Calculated properties

DFT (PBEsol) run on CuLaO2 (#12) finished: Debye temperature from elastic constants = 286.2 K
DFT (PBEsol) run on AlLi2Ti (#225) finished: Debye temperature from elastic constants = 591.5 K
DFT (PBEsol) run on CuAu-ordered GaAlN2 (P-4m2), -0.5% biaxial strain in the (001) plane finished: Debye temperature from elastic constants = 722.6 K
DFT (PBEsol) run on Mo2Nb (#139) finished: Debye temperature from elastic constants = 432.1 K